First-principles data

Crystal, Symmetry, Case, Method, Result
alpha-Sn, -, -, PBEsol+SOC, DOS near EF (about ±0.2 eV) 0.081 states/eV per atom
KInOSe, #25, uniaxial strain ε = -1.2% along [100], DFT (PBEsol), DOS near EF (about ±0.2 eV) 0.157 states/eV per atom; avg. Fermi velocity vF 3.267 10⁵ m/s; E_strain 1.029 meV atom⁻¹; uniaxial stress (tension positive) -0.925 GPa